DFT results

ωB97M-V/SMD//B3LYP-D4 predicts that the wet-etch reaction in which aqueous HF2⁻ cleaves the P-O bond of PO(OH)2-OPO(OH)2 (a molecular model of phosphosilicate glass) (with 3 extra explicit water molecules and 1 M etchant, via an associative route) (remark: this method missed its lab check) has an E_el(reactant complex) − E_el(separated reactants) of -116.6 kJ/mol, an electronic energy of TS1 (P–F bond formation and H transfer) relative to the separated reactants of -38.0 kJ/mol, a relative electronic energy of the first intermediate (adduct, separated reactants = 0) of -69.7 kJ/mol, an electronic energy of the hydrogen-transfer transition state (TS2) referenced to the infinitely separated reactants of -69.1 kJ/mol, an electronic energy of the second intermediate (adduct) relative to the isolated reactants of -88.7 kJ/mol and an electronic energy of the third transition state relative to the separated reactants (P-O breaks and 3 H transfers) of -62.4 kJ/mol. ωB97M-V/SMD//B3LYP-D4 gives the aqueous cleavage of the Al-O bond of Al(OH)2(H2O)-OSi(OH)3 (a cluster model of a silicate of Al) by NH3 (3 further explicit waters, etchant at 1 mol/L, a path on which the metal first binds the new group) (remark: this method missed its lab check; includes the metal's uptake of water; the metal may hold too few waters; forms with a further bridge, which can be much lower, were left out) an E_el(reactant complex) − E_el(separated reactants) of -116.9 kJ/mol, an electronic energy of the Al–N bond-forming first transition state with respect to the separated reactants of -62.3 kJ/mol, an electronic energy ΔE of intermediate 1 (bond unbroken, new ligand other than H₂O on the metal centre) with respect to the free reactants of -94.2 kJ/mol, an E_el(TS2, 2 H transfers) − E_el(separated reactants) of -57.6 kJ/mol, a ΔE_elec (separated reactants → Int2, bond intact, new metal-bound group other than H2O) of -75.3 kJ/mol and an electronic energy of the third transition state (Al–O bond breaking) with respect to the separated reactants of -65.2 kJ/mol. ωB97M-V/SMD//B3LYP-D4 gives the aqueous cleavage of the As-O bond of As(OH)2-OAs(OH)2 (a cluster model of the native oxide of a III-V compound of As) by H3PO4 (3 further explicit waters, etchant at 1 mol/L, direct path with no adduct) (remark: this method missed its lab check) an E_el(reactant complex) − E_el(separated reactants) of -40.4 kJ/mol, an electronic energy of the transition state relative to the separated reactants (As-O forms and As-O breaks) of 7.6 kJ/mol and an electronic energy of the post-reactive complex measured from the reactants at infinite separation of -48.9 kJ/mol. ωB97M-V/SMD//B3LYP-D4 predicts that OH⁻-induced splitting of GaCl2(H2O)-NH2 (GaN model cluster) at its Ga–N bond under aqueous conditions (3 extra explicit H2O, [etchant] = 1 M, hydrolysis pathway) (remark: this method missed its lab check; includes the metal's uptake of water; the metal may hold too few waters) has an E_el(reactant complex) − E_el(separated reactants) of -103.9 kJ/mol, a ΔE‡ for Ga–N cleavage relative to separated reactants of -73.9 kJ/mol and an electronic energy of the post-reactive complex measured from the reactants at infinite separation of -86.4 kJ/mol. ωB97M-V/SMD//B3LYP-D4 gives the aqueous cleavage of the Si-N bond of SiH-NH at a corner of the cage Si4(NH)6, whose other corners bear H (a cluster model of silicon nitride) by water (associative pathway in pure water, 3 extra explicit H2O) (remark: this method missed its lab check) an E_el(reactant complex) − E_el(separated reactants) of -38.5 kJ/mol, an electronic energy of TS1 (Si–O bond formation and H transfer) relative to the separated reactants of 30.2 kJ/mol, a relative electronic energy of the adduct intermediate (separated reactants set to zero) of -21.1 kJ/mol, a ΔE_elec of the Si–N bond-breaking transition state TS2 vs. separated reactants of -20.9 kJ/mol and an electronic energy of the post-reactive complex measured from the reactants at infinite separation of -139.0 kJ/mol. ωB97M-V/SMD//B3LYP-D4 predicts that cleavage of the Si–O bond by the oxygen atom of NH2OH in a Si(OH)F2-OSiH3 cluster representing SiO2 in water (with 3 extra explicit water molecules and 1 M etchant, via an associative route) (remark: this method missed its lab check) has an E_el(reactant complex) − E_el(separated reactants) of -51.2 kJ/mol, an electronic energy of the Si–O bond-forming first transition state with respect to the separated reactants of -40.5 kJ/mol, a relative electronic energy of the first intermediate (adduct, separated reactants = 0) of -66.6 kJ/mol, an electronic energy of transition state 2, where the silicon–oxygen bond forms, relative to infinitely separated reactants of -38.9 kJ/mol, an electronic energy of the second intermediate (adduct) relative to the isolated reactants of -50.6 kJ/mol and a ΔE_el for separated reactants → TS3 (3 H transferred) of -12.8 kJ/mol. ωB97M-V/SMD//B3LYP-D4 gives the aqueous cleavage of the Ga-N bond of Ga(OH)2(H2O)-NHGa(OH)2(H2O) (a cluster model of GaN) by oxalic acid (3 extra explicit H2O, [etchant] = 1 M, incoming ligand coordinates to the metal first) (remark: this method missed its lab check; includes the metal's uptake of water; the metal may hold too few waters; forms with a further bridge, which can be much lower, were left out) an E_el(reactant complex) − E_el(separated reactants) of -84.8 kJ/mol, an electronic energy ΔE of intermediate 1 (bond unbroken, new ligand other than H₂O on the metal centre) with respect to the free reactants of -106.4 kJ/mol, an electronic energy of transition state 2, where the gallium–oxygen bond forms, relative to infinitely separated reactants of -100.5 kJ/mol, a ΔE_elec (separated reactants → Int2, bond intact, new metal-bound group other than H2O) of -144.9 kJ/mol and an electronic energy of the post-reactive complex measured from the reactants at infinite separation of -165.3 kJ/mol. ωB97M-V/SMD//B3LYP-D4 predicts that the Si-N bond-breaking step in wet etching of SiCN (modeled by the Si(NH2)3-NHSi(CH3)3 cluster) by liquid water (associative pathway in pure water, 3 extra explicit H2O) (remark: this method missed its lab check) has an E_el(reactant complex) − E_el(separated reactants) of -42.1 kJ/mol, an electronic energy of the Si–O bond-forming first transition state with respect to the separated reactants of 21.3 kJ/mol, a relative electronic energy of the first intermediate (adduct, separated reactants = 0) of -67.0 kJ/mol, an electronic energy of the hydrogen-transfer transition state (TS2) referenced to the infinitely separated reactants of -27.9 kJ/mol, an electronic energy of the second intermediate (adduct) relative to the isolated reactants of -43.5 kJ/mol and an electronic energy of the third saddle point (H transfer) relative to the separated-reactant limit of -38.2 kJ/mol. ωB97M-V/SMD//B3LYP-D4 gives the aqueous cleavage of the Ti-O bond of Ti(OH)3-OSi(OH)3 (a cluster model of a silicate of Ti) by acid hydrolysis with H3O⁺ (3 further explicit waters, etchant at 1 mol/L, hydrolysis) (remark: this method missed its lab check; includes the metal's uptake of water; the metal may hold too few waters; forms with a further bridge, which can be much lower, were left out) an E_el(reactant complex) − E_el(separated reactants) of -87.9 kJ/mol, a ΔE‡ for Ti–O cleavage relative to separated reactants of -50.6 kJ/mol and an electronic energy of the post-reactive complex measured from the reactants at infinite separation of -60.4 kJ/mol. ωB97M-V/SMD//B3LYP-D4 predicts that the ethylenediamine-assisted reaction Si(OH)3-OSi(OH)3 + H2O (aq, Si-O cleavage, SiO2 cluster model) (with 3 extra explicit water molecules and 1 M etchant, via an associative route) (remark: this method missed its lab check) has an E_el(reactant complex) − E_el(separated reactants) of -84.3 kJ/mol, an electronic energy of TS1 (Si–O bond formation and H transfer) relative to the separated reactants of -43.2 kJ/mol, a relative electronic energy of the adduct intermediate (separated reactants set to zero) of -66.5 kJ/mol, a ΔE_elec of the Si–O bond-breaking transition state TS2 vs. separated reactants of -48.4 kJ/mol and an electronic energy of the post-reactive complex measured from the reactants at infinite separation of -80.6 kJ/mol. ωB97M-V/SMD//B3LYP-D4 gives the aqueous cleavage of the Si-Si bond of Si(OSiH3)2(SiH3)-SiH3 (a cluster model of silicon under its native oxide) by water (model with 3 extra explicit waters, reacting directly in pure water without forming an adduct) (remark: this method missed its lab check) an E_el(reactant complex) − E_el(separated reactants) of -25.5 kJ/mol, an electronic energy of the first transition state relative to the separated reactants (Si-O forms, Si-Si breaks and H transfer) of 44.3 kJ/mol, an electronic energy of the reaction intermediate (bond broken, new group bound to the centre) relative to the isolated reactants of 26.8 kJ/mol, an E_el(TS2, 3 H transfers) − E_el(separated reactants) of 35.3 kJ/mol and an electronic energy of the post-reactive complex measured from the reactants at infinite separation of -143.3 kJ/mol. ωB97M-V/SMD//B3LYP-D4 gives the cleavage of the Si-N bond in Si(NHSiH3)2(OH)-NHSiH3 (Si3N4 cluster model) by aqueous F⁻ in the presence of NH4⁺ (microsolvated by 3 additional H2O, c(preassociated etchant) = 1 mol/L, associative path) (remark: this method missed its lab check) an E_el(reactant complex) − E_el(separated reactants) of -50.2 kJ/mol, an electronic energy of the Si–F bond-forming first transition state with respect to the separated reactants of 12.2 kJ/mol, a relative electronic energy of the adduct intermediate (separated reactants set to zero) of -47.6 kJ/mol, a ΔE_elec of the Si–N bond-breaking transition state TS2 vs. separated reactants of -31.2 kJ/mol and an electronic energy of the post-reactive complex measured from the reactants at infinite separation of -58.8 kJ/mol. ωB97M-V/SMD//B3LYP-D4 gives HF attack on a Sc(OH)F(H2O)-OSc(OH)2(H2O) cluster representing Sc2O3 with Sc–O bond rupture in aqueous medium (3 extra explicit H2O, [etchant] = 1 M, incoming ligand coordinates to the metal first) (remark: this method missed its lab check; includes the metal's uptake of water; the metal may hold too few waters; forms with a further bridge, which can be much lower, were left out) an E_el(reactant complex) − E_el(separated reactants) of -159.0 kJ/mol, an electronic energy of the Sc–F bond-forming first transition state with respect to the separated reactants of -130.9 kJ/mol, a reaction intermediate electronic energy (bond not yet cleaved, incoming non-water group coordinated to the metal, zero at infinitely separated reactants) of -190.7 kJ/mol, a ΔE_elec of the Sc–O bond-breaking transition state TS2 vs. separated reactants of -147.2 kJ/mol and an electronic energy of the post-reactive complex measured from the reactants at infinite separation of -165.8 kJ/mol. ωB97M-V/SMD//B3LYP-D4 gives Ti silicate Ti-O bond cleavage by H3PO4 (Ti(OH)3-OSi(OH)3 cluster, water as solvent) (3 extra explicit H2O, [etchant] = 1 M, incoming ligand coordinates to the metal first) (remark: this method missed its lab check; includes the metal's uptake of water; the metal may hold too few waters; forms with a further bridge, which can be much lower, were left out) an E_el(reactant complex) − E_el(separated reactants) of -76.8 kJ/mol, an electronic energy of the Ti–O bond-forming first transition state with respect to the separated reactants of -74.6 kJ/mol, an electronic energy ΔE of intermediate 1 (bond unbroken, new ligand other than H₂O on the metal centre) with respect to the free reactants of -107.3 kJ/mol, an electronic energy of the hydrogen-transfer transition state (TS2) referenced to the infinitely separated reactants of -63.0 kJ/mol, a ΔE_elec (separated reactants → Int2, bond intact, new metal-bound group other than H2O) of -74.9 kJ/mol and an electronic energy of the third transition state (Ti–O bond breaking) with respect to the separated reactants of -64.6 kJ/mol. ωB97M-V/SMD//B3LYP-D4 predicts that the aqueous cleavage of the Si-O bond of C6H18O3Si3 (SMILES C[Si]1(C)O[Si](C)(C)[O:2][Si:1](C)(C)O1, between its mapped atoms) by acid hydrolysis with H3O⁺ (3 further explicit waters, etchant at 1 mol/L, associative path) (remark: this method missed its lab check; probably too high, as the hydronium must stay beside the bond) has an E_el(reactant complex) − E_el(separated reactants) of -50.0 kJ/mol, an electronic energy of TS1 (Si–O bond formation and H transfer) relative to the separated reactants of 27.1 kJ/mol, a relative electronic energy of the first intermediate (adduct, separated reactants = 0) of 14.8 kJ/mol, an electronic energy of the second intermediate (adduct) relative to the isolated reactants of 13.6 kJ/mol, an electronic energy of the second transition state (Si–O bond breaking with hydrogen transfer) with respect to the isolated reactants of 18.1 kJ/mol and an electronic energy of the post-reactive complex measured from the reactants at infinite separation of -34.3 kJ/mol. ωB97M-V/SMD//B3LYP-D4 gives the aqueous oxidation of the Si-Si bond of Si(SiH3)(PH2)(OH)-SiH3 (a cluster model of silicon with phosphorus) by H2O2 (with 3 extra water molecules treated explicitly, 1 mol L⁻¹ etchant, oxidation via a multistep mechanism) (remark: this method missed its lab check) an E_el(reactant complex) − E_el(separated reactants) of -33.4 kJ/mol, an electronic energy of TS1 (Si–O bond formation and 2 H transfers) relative to the separated reactants of 58.6 kJ/mol, a relative electronic energy of the adduct intermediate (separated reactants set to zero) of 23.9 kJ/mol, an electronic energy of the second transition state relative to the separated reactants (Si-O forms, Si-Si breaks, O-O breaks and 2 H transfers) of 31.6 kJ/mol and an electronic energy of the post-reactive complex measured from the reactants at infinite separation of -569.1 kJ/mol. ωB97M-V/SMD//B3LYP-D4 gives the aqueous cleavage of the Ga-P bond of Ga(OH)2(H2O)-PH2 (a cluster model of GaP) by water (helped by NH3) (3 further explicit waters, etchant at 1 mol/L, hydrolysis) (remark: this method missed its lab check; includes the metal's uptake of water; the metal may hold too few waters) an E_el(reactant complex) − E_el(separated reactants) of -97.6 kJ/mol, an electronic energy of the first transition state relative to the separated reactants (H transfer) of 1.5 kJ/mol, an electronic energy of the intermediate relative to the separated reactants (with the bond whole and no new group other than water on the metal) of -45.1 kJ/mol, an electronic energy of the second transition state (Ga–P bond breaking with hydrogen transfer) with respect to the isolated reactants of -45.6 kJ/mol and an electronic energy of the post-reactive complex measured from the reactants at infinite separation of -89.8 kJ/mol. ωB97M-V/SMD//B3LYP-D4 gives the oxidation of the Si-Si bond in the silicon cluster model Si(OH)3-SiH3 by H2O2 in aqueous solution (with 3 extra water molecules treated explicitly, 1 mol L⁻¹ etchant, oxidation via a multistep mechanism) (remark: this method missed its lab check) an E_el(reactant complex) − E_el(separated reactants) of -43.1 kJ/mol, an electronic energy of TS1 (Si–O bond formation and H transfer) relative to the separated reactants of 9.9 kJ/mol, a relative electronic energy of the first intermediate (adduct, separated reactants = 0) of 7.2 kJ/mol, an electronic energy of the hydrogen-transfer transition state (TS2) referenced to the infinitely separated reactants of 6.9 kJ/mol, an electronic energy of the second intermediate (adduct) relative to the isolated reactants of -6.3 kJ/mol and an electronic energy of the third transition state relative to the separated reactants (Si-O forms, Si-Si breaks, O-O breaks and 2 H transfers) of 43.8 kJ/mol. ωB97M-V/SMD//B3LYP-D4 gives the aqueous cleavage of the Si-O bond of Si(C2H5)(OH)2-OSiH3 (a cluster model of a low-k film or a silane's monolayer) by OH⁻ (with 3 extra explicit water molecules and 1 M etchant, via an associative route) (remark: this method missed its lab check) an E_el(reactant complex) − E_el(separated reactants) of -81.3 kJ/mol, an electronic energy of the Si–O bond-forming first transition state with respect to the separated reactants of -28.6 kJ/mol, a relative electronic energy of the adduct intermediate (separated reactants set to zero) of -54.8 kJ/mol, a ΔE_elec of the Si–O bond-breaking transition state TS2 vs. separated reactants of -45.2 kJ/mol and an electronic energy of the post-reactive complex measured from the reactants at infinite separation of -86.3 kJ/mol. ωB97M-V/SMD//B3LYP-D4 predicts that the NH3-promoted aqueous-phase hydrolysis of the Si-O linkage in the Si(OH)3-OSi(OH)3 cluster representing SiO2 (with 3 extra explicit water molecules and 1 M etchant, via an associative route) (remark: this method missed its lab check) has an E_el(reactant complex) − E_el(separated reactants) of -78.1 kJ/mol, an electronic energy of TS1 (Si–O bond formation and H transfer) relative to the separated reactants of -33.5 kJ/mol, a relative electronic energy of the adduct intermediate (separated reactants set to zero) of -60.3 kJ/mol, a ΔE_elec of the Si–O bond-breaking transition state TS2 vs. separated reactants of -30.1 kJ/mol and an electronic energy of the post-reactive complex measured from the reactants at infinite separation of -64.4 kJ/mol. ωB97M-V/SMD//B3LYP-D4 predicts that the Zr-O cleavage reaction in the wet etch of Zr silicate by aqueous HF2⁻ (model cluster Zr(OH)3-OSi(OH)3) (3 extra explicit H2O, [etchant] = 1 M, incoming ligand coordinates to the metal first) (remark: this method missed its lab check; includes the metal's uptake of water; the metal may hold too few waters; forms with a further bridge, which can be much lower, were left out) has an E_el(reactant complex) − E_el(separated reactants) of -141.1 kJ/mol, an electronic energy of the Zr–F bond-forming first transition state with respect to the separated reactants of -123.8 kJ/mol, an electronic energy ΔE of intermediate 1 (bond unbroken, new ligand other than H₂O on the metal centre) with respect to the free reactants of -180.3 kJ/mol, an electronic energy of transition state 2, where the zirconium–fluorine bond forms, relative to infinitely separated reactants of -139.5 kJ/mol, a ΔE_elec (separated reactants → Int2, bond intact, new metal-bound group other than H2O) of -207.0 kJ/mol and a ΔE_el for separated reactants → TS3 (2 H transferred) of -149.5 kJ/mol. ωB97M-V/SMD//B3LYP-D4 predicts that F⁻-induced Si–N bond scission in Si(NHSiH3)F2-NHSiH3 (a cluster representing silicon nitride) in water (with 3 extra explicit water molecules and 1 M etchant, via an associative route) (remark: this method missed its lab check) has an E_el(reactant complex) − E_el(separated reactants) of -37.1 kJ/mol, an electronic energy of TS1 (Si–O bond formation and H transfer) relative to the separated reactants of -24.0 kJ/mol, a relative electronic energy of the first intermediate (adduct, separated reactants = 0) of -58.2 kJ/mol, an E_el(TS2, 2 H transfers) − E_el(separated reactants) of -18.6 kJ/mol, an electronic energy of the second intermediate (adduct) relative to the isolated reactants of -74.6 kJ/mol and a TS3 electronic energy referenced to the free reactants (Si-F bond-forming step) of -30.0 kJ/mol. ωB97M-V/SMD//B3LYP-D4 predicts that the Si–N bond-breaking step in wet etching of silicon nitride by aqueous HF in the presence of H3O⁺ (Si(OH)-NH at one corner of a Si4(NH)6 cage cluster, H at the others) (adduct-free direct pathway, 1 M etchant as a preformed complex, 3 added explicit waters) (remark: this method missed its lab check) has an E_el(reactant complex) − E_el(separated reactants) of -98.4 kJ/mol, an electronic energy of the transition state relative to the separated reactants (Si-F forms and Si-N breaks) of -90.4 kJ/mol and an electronic energy of the post-reactive complex measured from the reactants at infinite separation of -227.1 kJ/mol. ωB97M-V/SMD//B3LYP-D4 gives aqueous-phase rupture of the Sn–O linkage by HCl in a tin-oxo photoresist modeled as the cluster Sn(CH3)(OH)2-OSn(OH)2CH3 (3 additional explicit water molecules, 1 M preassociated etchant, incoming ligand binds to the metal first) (remark: this method missed its lab check; includes the metal's uptake of water; the metal may hold too few waters; forms with a further bridge, which can be much lower, were left out) an E_el(reactant complex) − E_el(separated reactants) of -99.9 kJ/mol, an electronic energy of TS1 (Sn–Cl bond formation and H transfer) relative to the separated reactants of -64.1 kJ/mol, a reaction intermediate electronic energy (bond not yet cleaved, incoming non-water group coordinated to the metal, zero at infinitely separated reactants) of -142.6 kJ/mol and an electronic energy of the post-reactive complex measured from the reactants at infinite separation of -118.5 kJ/mol. ωB97M-V/SMD//B3LYP-D4 predicts that wet-chemical oxidation by aqueous HO2⁻ of the Ge-H bond in GeH(GeH3)2-H (cluster model for germanium) (1 further explicit water, etchant at 1 mol/L, one-step oxidation) (remark: this method missed its lab check; with so few waters the separated reactants lie too high, so the etchant seems too reactive) has an E_el(reactant complex) − E_el(separated reactants) of -19.1 kJ/mol and an electronic energy of the post-reactive complex measured from the reactants at infinite separation of -385.9 kJ/mol. ωB97M-V/SMD//B3LYP-D4 gives the aqueous cleavage of the Si-N bond of SiCl(OH)2-NHSiH3 (a cluster model of nitride with leftover Cl) by H3PO4 (with 3 extra explicit water molecules and 1 M etchant, via an associative route) (remark: this method missed its lab check) an E_el(reactant complex) − E_el(separated reactants) of -47.7 kJ/mol, an electronic energy of the Si–O bond-forming first transition state with respect to the separated reactants of -35.2 kJ/mol, a relative electronic energy of the first intermediate (adduct, separated reactants = 0) of -58.7 kJ/mol, an E_el(TS2, 2 H transfers) − E_el(separated reactants) of -43.6 kJ/mol, an electronic energy of the second intermediate (adduct) relative to the isolated reactants of -79.3 kJ/mol and an electronic energy of the third transition state (Si–N bond breaking) with respect to the separated reactants of -49.5 kJ/mol. ωB97M-V/SMD//B3LYP-D4 gives the aqueous cleavage of the Si-N bond of Si(CH3)(NH2)2-NHSiH3 (a cluster model of SiCN) by acid hydrolysis with H3O⁺ (3 further explicit waters, etchant at 1 mol/L, associative path) (remark: this method missed its lab check) an E_el(reactant complex) − E_el(separated reactants) of -95.4 kJ/mol, an electronic energy of the Si–O bond-forming first transition state with respect to the separated reactants of -87.2 kJ/mol, a relative electronic energy of the first intermediate (adduct, separated reactants = 0) of -98.9 kJ/mol, an electronic energy of the hydrogen-transfer transition state (TS2) referenced to the infinitely separated reactants of -81.5 kJ/mol, an electronic energy of the second intermediate (adduct) relative to the isolated reactants of -81.5 kJ/mol and an electronic energy of the third saddle point (H transfer) relative to the separated-reactant limit of -77.6 kJ/mol. ωB97M-V/SMD//B3LYP-D4 gives the breaking of the Si-N bond by HF2⁻(aq) in SiN_x modeled as the cluster Si(NH2)F2-N(SiH3)2 (with 3 extra explicit water molecules and 1 M etchant, via an associative route) (remark: this method missed its lab check) an E_el(reactant complex) − E_el(separated reactants) of -28.5 kJ/mol, an electronic energy of the Si–F bond-forming first transition state with respect to the separated reactants of -29.4 kJ/mol, a relative electronic energy of the first intermediate (adduct, separated reactants = 0) of -79.6 kJ/mol, an E_el(TS2, 2 H transfers) − E_el(separated reactants) of -64.2 kJ/mol, an electronic energy of the second intermediate (adduct) relative to the isolated reactants of -107.8 kJ/mol and a TS3 electronic energy referenced to the free reactants (Si-O bond-forming step) of -84.1 kJ/mol. ωB97M-V/SMD//B3LYP-D4 gives the attack of aqueous HF, accompanied by HCl, that breaks the Si–Si bond of the Si cluster model Si(SiH3)(OH)2-SiH3 (microsolvated by 3 additional H2O, c(preassociated etchant) = 1 mol/L, associative path) (remark: this method missed its lab check) an E_el(reactant complex) − E_el(separated reactants) of -45.6 kJ/mol, an electronic energy of TS1 (Si–F bond formation and H transfer) relative to the separated reactants of -4.3 kJ/mol, a relative electronic energy of the adduct intermediate (separated reactants set to zero) of -19.6 kJ/mol, an electronic energy of the second transition state relative to the separated reactants (Si-Si breaks and 2 H transfers) of 11.5 kJ/mol and an electronic energy of the post-reactive complex measured from the reactants at infinite separation of -174.9 kJ/mol. ωB97M-V/SMD//B3LYP-D4 predicts that OH⁻-induced splitting of WO2(OH)-OWO2OH (WO3 model cluster) at its W–O bond under aqueous conditions (no further explicit waters, etchant at 1 mol/L, hydrolysis) (remark: this method missed its lab check; includes the metal's uptake of water; the metal may hold too few waters; with so few waters the separated reactants lie too high, so the etchant seems too reactive; forms with a further bridge, which can be much lower, were left out) has an E_el(reactant complex) − E_el(separated reactants) of -183.2 kJ/mol, a ΔE‡ for W–O cleavage relative to separated reactants of -168.8 kJ/mol and an electronic energy of the post-reactive complex measured from the reactants at infinite separation of -172.5 kJ/mol. ωB97M-V/SMD//B3LYP-D4 gives the attack of HF2⁻ on Si(CH3)3-OSi(OH)3 (a cluster representing a silylated oxide or low-κ dielectric film) that breaks the Si–O bond in water (with 3 extra explicit water molecules and 1 M etchant, via an associative route) (remark: this method missed its lab check) an E_el(reactant complex) − E_el(separated reactants) of -55.6 kJ/mol, an electronic energy of TS1 (Si–F bond formation and 2 H transfers) relative to the separated reactants of 12.0 kJ/mol, a relative electronic energy of the adduct intermediate (separated reactants set to zero) of 13.7 kJ/mol, an electronic energy of the second transition state (Si–O bond breaking with hydrogen transfer) with respect to the isolated reactants of 9.0 kJ/mol and an electronic energy of the post-reactive complex measured from the reactants at infinite separation of -53.5 kJ/mol. ωB97M-V/SMD//B3LYP-D4 predicts that Si-Si scission by H2O(l) (Si model cluster: Si(OH)2F-SiH3) (associative pathway in pure water, 3 extra explicit H2O) (remark: this method missed its lab check) has an E_el(reactant complex) − E_el(separated reactants) of -38.6 kJ/mol, an electronic energy of TS1 (Si–O bond formation and H transfer) relative to the separated reactants of -1.2 kJ/mol, a relative electronic energy of the adduct intermediate (separated reactants set to zero) of -9.0 kJ/mol, an electronic energy of the second transition state relative to the separated reactants (Si-Si breaks and 3 H transfers) of 42.8 kJ/mol and an electronic energy of the post-reactive complex measured from the reactants at infinite separation of -143.8 kJ/mol.